DFT results

With PBEsol, we obtain for ordered Ga$_{0.5}$Al$_{0.5}$P (P$\bar{4}$m2) (-1.5% axial strain in the [100] direction) (remark: without LO-TO splitting) a highest optical phonon frequency at Γ of 438 cm^-1.
With PBEsol, we obtain for Mg$_4$S$_2$SeTe (R3m) an electron effective mass of 0.21 mₑ.
Calculations on 4H-SiC (P6$_3$mc) (at 3 GPa) with PBEsol yield a volume strain ε$_V$ of -1.305 %.
With LDA, we obtain for Nb$_3$Zr$_2$C$_2$N$_3$ (R3m) ((11$\bar{2}$0) in-plane biaxial strain of -2%) a DOS within ~0.2 eV of E$_F$ of 0.334 states/eV per atom.
With PBEsol, we obtain for FeBi$_2$LaO$_6$ (R3) (remark: doubtful) a hole effective mass (harmonic mean over directions) of 2.034 mₑ.
With PBEsol, we obtain for MoWC (R3m) a cell length a of 2.959 Å, a c-axis length of 14.50 Å, a mass per unit volume of 13.23 g/cm3 and a nearest-neighbor distance averaged over all atoms of 2.109 Å.
Calculations on Sc3LaN (Pm-3m) with LDA yield a compression modulus of 86 GPa.
With PBEsol, we obtain for TaW$_3$ (P2/m) an enthalpy of formation of -0.08 eV/atom.
With PET-MAD-S 1.6 (machine-learned potential), we obtain for Sn$_2$KI$_5$ (I4/mcm) a volume of 39.8 Å³ per atom.
Calculations on AlAu$_3$EuGe$_6$ (R$\bar{3}$c) with PBE+U yield a volume of 20.5 Å³ per atom.
With LDA, we obtain for ordered Ge$_{0.5}$Si$_{0.5}$O$_2$ (P2$_1$/c) an electron effective mass of 0.38 mₑ.
With PET-OMAD-S (machine-learned potential), we obtain for Sn$_2$ZrHfPb$_4$O$_{12}$ (Amm2) ((100) in-plane biaxial strain of -1%) an energy relative to the unstrained structure of 2.451 meV atom⁻¹ and an average in-plane normal stress (+ tensile, − compressive) of -2.885 GPa.
Calculations on GaCaGeH (P3m1) with PET-OMat-S (machine-learned potential) (remark: without LO-TO splitting) yield a highest optical phonon frequency at Γ of 1159 cm^-1.
Calculations on Al$_5$Cu$_4$Co$_3$ (Cmm2) with PBEsol yield a DOS within ~0.4 eV of E$_F$ of 0.550 states/eV per atom, a spin polarisation in the vicinity of the Fermi level of -25.89 % and a maximum site-projected spin moment of 1.244 μ_B.
With AM05, we obtain for ZnI2O6 (P21) (-0.75% biaxial strain in the (001) plane) (remark: doubtful: it relaxed to a cell whose proportions differ from the given one's by over 8%) a volume of 13.7 Å³ per atom.
Calculations on Fe$_4$O$_3$S$_3$ (R32) (at 5 GPa) with PET-OMat-S (machine-learned potential) (remark: not the ground state) yield a volume of 13.7 Å³ per atom.